Calculated properties

According to r²SCAN+SOC, the point defect I_Te (site 3 of 3) in GaAu2Te3 (Cc) (1-in-18 replacement) (remark: doubtful: it includes the strain energy of another functional's geometry) has a substitution energy E_sub of -0.1 eV.
At the MACE-MPA-0 (machine-learned potential) level, the point defect P_O in Pt3NaO4 (Pm-3n) (1-in-16 replacement) shows a substitution energy E_sub of 1.3 eV.
At the PET-OMat-S (machine-learned potential) level, the point defect Cu_Pd (site 3 of 7) in Pd13Fe3 (Amm2) (1-in-26 replacement) shows a substitution energy E_sub of 0.0 eV.
According to hybrid DFT (HSE06), the point defect Ru_Ti in NbTiPb2O6 (P4/mmm) (1-in-4 replacement) has a substitution energy E_sub of 4.4 eV.
At the DFT (r2SCAN) level, the point defect Y_La in Co2RhLa6 (P-31m) (1-in-18 replacement) shows a substitution energy E_sub of 0.1 eV.
At the DFT (PBEsol) level, the point defect Ce_Ti in tetragonal strontium titanium trioxide (I4/mcm) (1-in-8 replacement) shows a substitution energy E_sub of 1.6 eV.
At the DFT (r2SCAN) level, S substituting for N (site 4 of 4) in Sc6GaN7 (C2/m) (1 in 21) shows a substitution energy E_sub of 1.3 eV.
According to SCAN+rVV10, the point defect I_Se in NbAgCs2Se4 (C2/c) (1-in-16 replacement) (remark: doubtful: it includes the strain energy of another functional's geometry) has a substitution energy E_sub of 0.8 eV.
At the PET-OMat-S (machine-learned potential) level, the point defect Al_Zn in ZnAgSrSi2 (I-4m2) (1-in-5 replacement) shows a substitution energy E_sub of 0.0 eV.
According to DFT (LDA), Pb substituting for Au in AuCoS2 (P2/c) (1 in 8) (remark: doubtful: it includes the strain energy of another functional's geometry) has a substitution energy E_sub of -0.1 eV.
According to hybrid DFT (HSE06), the point defect W_V in AgVZr (P4/nmm) (1-in-8 replacement) has a substitution energy E_sub of 0.0 eV.
At the DFT (PBEsol) level, Cd substituting for Mg in Mg2Pt9Sb (P4/mmm) (1 in 8) shows a substitution energy E_sub of 1.6 eV.
According to DFT (r2SCAN), Ti substituting for Mn in MnGaGe (P4/nmm) (1 in 8) (remark: doubtful: it includes the strain energy of another functional's geometry) has a substitution energy E_sub of -1.1 eV.
According to DFT (r2SCAN), Al substituting for Fe in FeGa5 (I4/mcm) (1 in 8) has a substitution energy E_sub of 0.8 eV.
According to DFT (PBEsol), C substituting for N (next to 2 Ti and 2 Zr) in ZrTi2N4 (Cmcm) (1 in 24) has a substitution energy E_sub of 4.0 eV.
According to r²SCAN+SOC, the point defect Ta_Ti (site 1 of 2) in Ti (titanium) (C2/m) (1-in-36 replacement) (remark: doubtful: it includes the strain energy of another functional's geometry) has a substitution energy E_sub of 0.2 eV.
At the DFT (PBEsol) level, the point defect Ti_Nb (next to 8 Nb) in RuNb3 (Fm-3m) (1-in-24 replacement) shows a substitution energy E_sub of 0.0 eV.
At the PET-MAD-S 1.6 (machine-learned potential) level, the point defect Bi_Pb (next to 6 S) in Pb3MgS2Se2 (R3m) (1-in-12 replacement) shows a substitution energy E_sub of 1.2 eV.
At the PET-MAD-S 1.6 (machine-learned potential) level, the point defect Al_Cu in Bi2CuO4 (bismuth cuprate) (I4/mmm) (1-in-5 replacement) shows a substitution energy E_sub of -4.2 eV.
According to r²SCAN+SOC, the point defect Sn_Bi in Y4GeBiSe2 (P2/m) (1-in-4 replacement) (remark: doubtful: it includes the strain energy of another functional's geometry) has a substitution energy E_sub of 0.3 eV.
According to DFT (r2SCAN), Pd substituting for Ti in TiAu4 (C2/m) (1 in 6) has a substitution energy E_sub of 1.2 eV.
At the DFT (r2SCAN) level, the point defect Na_Mo in beta-Mn-type Al2Mo3C (1-in-12 replacement) shows a substitution energy E_sub of 2.0 eV.
At the DFT (PBEsol) level, the point defect In_Ag in Ag2LaMg (P6_3/mmc) (1-in-16 replacement) shows a substitution energy E_sub of -0.3 eV.
According to hybrid DFT (HSE06), Ga substituting for Ge in CdGeO3 perovskite (Pnma) (1 in 8) has a substitution energy E_sub of 1.8 eV.
According to hybrid DFT (HSE06), As substituting for Sn (site 2 of 2) in ScRu4Sn3 (I4/mmm) (1 in 12) (remark: doubtful) has a substitution energy E_sub of 0.5 eV.
At the DFT (PBEsol) level, the point defect Si_C in Nb3TiCN3 (Pm-3m) (1-in-4 replacement) shows a substitution energy E_sub of 4.1 eV.
At the PET-MAD-S 1.6 (machine-learned potential) level, the point defect Ti_Ta in Ni2TaMg (P4/mmm) (1-in-8 replacement) shows a substitution energy E_sub of -0.6 eV.
At the r²SCAN+rVV10 level, the point defect S_Se in SrSeO3 (strontium selenite) (Pnma) (1-in-8 replacement) shows a substitution energy E_sub of -1.6 eV.
According to r²SCAN+D3(BJ)-ATM, the point defect Ir_Si in SiC2N4 (Pn-3m) (1-in-8 replacement) has a substitution energy E_sub of 8.7 eV.
At the r²SCAN+rVV10 level, the point defect W_Nb in Heusler AlCo2Nb (Fm-3m) (1-in-8 replacement) (remark: doubtful: it includes the strain energy of another functional's geometry) shows a substitution energy E_sub of 0.8 eV.
At the hybrid DFT (HSE06) level, the point defect Co_Ti in 1T-titanium(IV) selenide (P-3m1) (1-in-9 replacement) (remark: doubtful: it includes the strain energy of another functional's geometry) shows a substitution energy E_sub of 3.3 eV.
At the DFT (PBEsol) level, the point defect Ge_B in AlCu2BSe4 (I-4) (1-in-4 replacement) shows a substitution energy E_sub of 0.6 eV.